Computed values

compound; symmetry; system; theory; remark; result
α-quartz silica; #154; carbon–sodium defect pair (C_Si–Na_i), charge +1, C1 symmetry, local vibrational mode: the 5th highest of 5, in a phonon gap; DFT (r2SCAN); "its lab check passed, but had no case like this; may lie within the host's longitudinal optical band"; ¹²C→¹³C isotope shift of the harmonic frequency for the defect's C atom -6.2 cm^-1
isomerization of cyclic C(C)CCHCHCH(ads) to CHCHCHC(C)C(ads) over Ni/Si-terminated NiSi (111); -; -; rev-vdW-DF2; "this method missed its lab check; the surface itself rearranges"; activation energy from the adsorbed reactant 1.81 eV
production of OCH2CF3⁻ plus GaCl2 by dissociative attachment of a free electron to vapor-phase GaCl2(OCH2CF3); -; -; PBE0-D3(BJ)//ωB97X-D3(BJ); not checked against measurements; minimum energy thermochemically required for the reaction at 0 K 1.21 eV
Al,Ce-codoped polar orthorhombic (Pca2_1) HfO2 with Al on 6.25% and Ce on 3.12% of the cation sites and compensating vacancies on 1.56% of the O sites; -; cell and ions relaxed to zero stress, single Hf29Al2CeO63 SQS cell; r2SCAN+rVV10; -; "CN_eff(Al) 5.7; average first-shell bond length of Al 1.955 Å; CN_eff(Hf) 6.6; average first-shell bond length of Hf 2.123 Å; CN_eff(Ce) 5.8; average first-shell bond length of Ce 2.239 Å"
free-standing HfO2 slab (parent phase: polar orthorhombic Pca21, orientation: (010), cation layers: 6); -; polar c axis, coverage of 1 NH3 per 26 Å² on each face; r2SCAN+rVV10; not checked against measurements; "distance between cation planes 1 and 2, counting inward from the surface (average of top and bottom faces) 2.269 Å; distance between cation planes 2 and 3, counting inward from the surface (average of top and bottom faces) 2.696 Å; distance between cation planes 3 and 4, counting inward from the surface (average of top and bottom faces) 2.318 Å"
Ge(100)-(2×1) with OH-Ge-Ge-H dimers, all oriented the same way along the row; -; reaction O-H* + SiH3(NiPr2) → O-SiH3* + HNiPr2 (first ligand exchange), 1.28 nm² supercell; HSE06-D3(BJ)//r2SCAN+rVV10; "r2SCAN+rVV10 missed its lab check on barriers; a higher saddle may lie on the way; the by-product is still bonded"; Ea,rev (from adsorbed products) 0.40 eV
InMe3 adsorbed on Si0.5Ge0.5(100), with OH on each dimer's Si and H on its Ge, on alternate sides of the row; -; undissociated, 0.82 molecules/nm²; r2SCAN+rVV10; "one random arrangement of the alloy; at best metastable, as a reacted form is lower in r2SCAN+rVV10"; "q_ads (Bader, net) 0.00 e; vacuum level shift upon adsorption 0.26 eV"
In-Ga-Zn oxide (amorphous, 10:1:1 metal atomic ratio); -; "In atom (bonded to 5 O; 3.95 Å from the defect) at an O vacancy holding one H (charge +1; as H on metal; the missing O was bonded to 2 In, 1 Ga and 1 Zn; nearest metals In at 2.1 Å, Zn at 2.2 Å, In at 2.2 Å, Ga at 2.4 Å and In at 3.6 Å)"; LAK on r2SCAN geometries; "such values missed their lab check, which had only other elements; a learned potential made the glass"; indium-115 quadrupolar coupling C_Q 194 MHz
reaction in which HO2⁻ in water oxidizes the silicon–silicon bond of the Si model cluster Si(SiH3)2(OH)-SiH3; -; 1 further explicit water, etchant at 1 mol/L, multistep oxidation; r2SCAN-D4/SMD//B3LYP-D4; "this method missed its lab check; with so few waters the separated reactants lie too high, so the etchant seems too reactive"; "ΔGRC relative to isolated reactants (T = 25 °C) -22.0 kJ mol⁻¹; free energy of the Si–O bond-forming transition state TS1 relative to the isolated reactants at 25 °C 10.0 kJ mol⁻¹; ΔG(separated reactants → intermediate adduct) at 25 °C -8.3 kJ mol⁻¹; free energy of the product complex with respect to the isolated reactants at 25 °C -530.9 kJ mol⁻¹"
In-Ga-Zn oxide (amorphous, 1:1:2 metal atomic ratio); -; "Zn atom (neighbours O at 1.87, 1.88 and 2.06 Å; nearest metal In at 2.81 Å; 2.02 Å from the defect) at an O vacancy (charge +1; the missing O was bonded to 3 In and 1 Zn; nearest metals In at 2.0 Å, Zn at 2.0 Å, In at 2.4 Å, In at 2.8 Å and Zn at 3.7 Å)"; HSE06 on r2SCAN geometries; "not checked against measurements; a learned potential made the glass; the isotropic part lacks core polarization; this form is never the stable one in HSE06"; "Fermi contact term a_iso for ⁶⁷Zn 94.0 MHz; zinc-67 principal hyperfine parameter A of smallest magnitude 84.0 MHz; ⁶⁷Zn hyperfine coupling Ayy (intermediate-magnitude principal value) 87.0 MHz; zinc-67 principal hyperfine parameter A of largest magnitude 110 MHz"
SiHI adsorbed on Mo/Si-terminated tetragonal MoSi2(110); -; -; rev-vdW-DF2; some starts fell apart, so it may be short-lived; "total net Bader charge summed over the adsorbate atoms -0.28 e; ΔWF on adsorption, 1.25 nm² per adsorbate 0.15 eV; highest harmonic vibrational frequency of the adsorbate 2048 cm^-1"
bare Ru(0001); -; "(cyclopentadienyl)tris(dimethylamido)hafnium adsorbed on a full inhibitor layer of thiophene (bound by thiophene → C4H4S*; 2.5 per nm²), 1.57 nm² cell, gas at 10 Pa"; transition-state theory on optB88-vdW//r2SCAN+rVV10; "not checked against measurements; with estimated vibrations"; log10 of the equilibrium fractional coverage by the intact molecule at 250 °C, ignoring reactions -5.4
decomposition of surface-bound CH3CHC(O)CHCHCHCH to surface-bound CH3CHC(O)CHCHCHC and hydrogen adatom on Ir(111); -; -; harmonic transition-state theory on rev-vdW-DF2; this method missed its lab check on barriers; "log10 k_fwd (s⁻¹) at 200 °C 8.7; log10 k_fwd (s⁻¹) at 300 °C 9.5; log10 k_fwd (s⁻¹) at 400 °C 10.1; log10 kb (s⁻¹ per site, unit coverages) at 300 °C 8.2"
In-Ga-Zn oxide (amorphous, 3:1:2 metal atomic ratio); -; "O atom (neighbours Zn at 1.84 Å (which has 3 O), Ga at 1.86 Å (3 O), Zn at 2.13 Å (4 O); 2.45 Å from the defect) at an O vacancy (charge +1; the missing O was bonded to 1 In, 1 Ga and 2 Zn; nearest metals Ga at 1.9 Å, Zn at 2.0 Å, Zn at 2.4 Å, In at 2.6 Å and In at 3.4 Å)"; DFT (r2SCAN); "not checked against measurements; a learned potential made the glass; this form is never the stable one in HSE06"; "isotropic ¹⁷O hyperfine constant a_iso -48.4 MHz; principal ¹⁷O hyperfine coupling constant of smallest magnitude -35.8 MHz; ¹⁷O hyperfine principal value (intermediate in magnitude) -36.5 MHz; ¹⁷O HFC tensor principal value of greatest magnitude -72.8 MHz"
Zr-O bond scission in Zr(OH)3-OSi(OH)3 (Zr silicate cluster model) by H2O2 in water without O-O bond cleavage; -; 1 M etchant, 3 more waters treated explicitly, bond from the metal to the incoming group forms first; PBE0-D3(BJ)/SMD//B3LYP-D4; "this method missed its lab check; includes the metal's uptake of water; the metal may hold too few waters; forms with a further bridge, which can be much lower, were left out"; "ΔGRC relative to isolated reactants (T = 25 °C) -16.8 kJ mol⁻¹; free energy of the Zr–O bond-forming transition state TS1 relative to the isolated reactants at 25 °C -2.3 kJ mol⁻¹; relative free energy ΔG of IM1 at 25 °C (bond still intact, new ligand other than water at the metal centre, separated reactants taken as zero) -21.1 kJ mol⁻¹; G(TS2, 3 H transfers) − G(separated reactants) at 25 °C -0.2 kJ mol⁻¹; ΔG of the second intermediate vs. separated reactants (bond intact, new ligand other than H2O on the metal, 25 °C) -32.1 kJ mol⁻¹; Gibbs energy ΔG at 25 °C of the third TS referenced to the separated reactants (Zr–O bond formation accompanied by 2 hydrogen transfers) -10.0 kJ mol⁻¹"
amorphous InGaZnO4 of low density (4.75 g/cm³); -; O atom (bonded to 1 In, 1 Ga and 2 Zn at 1.93 to 2.15 Å), defect-free, quenched sample 4; HSE06 on r2SCAN geometries; "such values missed their lab check; a learned potential made the glass"; ¹⁷O quadrupolar coupling constant C_Q 2.06 MHz
interstitial H near the a-Al2O3/a-InGaZn4O7 interface; -; depth of 1.1 Å in amorphous Al2O3 from interface 1, 1 O neighbor(s) in charge state +1, 1 Ga and 1 Zn neighbor(s) in charge state -1; DFT (r2SCAN); "one site in one model; shallow levels aren't counted"; q for E_VBM ≤ EF ≤ E_CBM in a-InGaZn4O7 1 e
oxidative addition reaction PtCl2(CO) + N2H4 → Pt(NH2)2Cl2(CO) in the gas phase; -; -; r2SCAN-D4//ωB97X-D3(BJ); the same calculation in ωB97M-V missed its lab check on transition metals' reaction enthalpies; enthalpy of reaction at 298 K -55.6 kJ mol⁻¹
rutile-type TiO2 with 1 substitutional La on the Ti sublattice and 1 interstitial Li per 8-formula-unit cell; -; lowest-energy configuration found, relaxed to zero stress, space group P1, parent rutile axes with a ≤ b; DFT (PBEsol); "not checked against measurements; the rutile cell is partly reconstructed"; "lattice parameter a 4.946 Å; lattice parameter b 5.021 Å; lattice constant c 3.006 Å; V/Z 36.79 Å³; largest deviation of α, β or γ from 90° 9.7 degrees"
HfCl4 adsorbed on Si(110)-(1×1)-H with monolayer H termination of the top Si atoms; -; undissociated, 0.80 molecules/nm²; CCSD(T)-corrected RPA+rSE//r2SCAN+rVV10; not checked against measurements; E_ads (negative for stable adsorption) -0.39 eV
the gas-phase dissociation Ir(acac)(C2H4)⁺ → Ir(C2H4)⁺ + acac; -; acac: acetylacetonato; ωB97M-V//ωB97X-D3(BJ); not checked against measurements; dissociation energy at 0 K 4.32 eV
NiAl; Pm-3m; (3 2 -1) surface, unreconstructed, vicinal to (110); r2SCAN+rVV10 on rescaled PBEsol geometries; not checked against measurements; specific surface energy 2.31 J/m^2
CrB-type vanadium monoboride; #63; single-crystalline, specularity parameter p = 0, average over crystal orientations; r2SCAN + a Boltzmann size-effect model; "not checked against measurements; its bulk resistivity comes from a calculation that missed its lab check"; "295 K resistivity of a square nanowire, 5 nm × 5 nm cross-section 37.9 μΩ·cm; 295 K resistivity of a square nanowire, 10 nm × 10 nm cross-section 24.1 μΩ·cm; 295 K resistivity of a square nanowire, 20 nm × 20 nm cross-section 17.0 μΩ·cm; 295 K resistivity of a square nanowire, 50 nm × 50 nm cross-section 12.8 μΩ·cm"
atomic O adsorbed on amorphous Si2N2O with 1.7 NH2, 3.4 OH and 3.4 NH per nm²; -; coverage 0.85 per nm²; r2SCAN+rVV10; "one small patch, and a learned potential made the glass; the surface is metastable, as it has a lower form; a bond of the surface opens"; "adsorption-induced deformation energy of the surface 2.14 eV; adsorbate-surface interaction energy E_int at the adsorbed geometry -5.60 eV; non-local van der Waals contribution to the adsorption energy -0.12 eV; ΔE_ZPE on adsorption 0.10 eV; highest harmonic wavenumber of the adsorbate 931 cm^-1"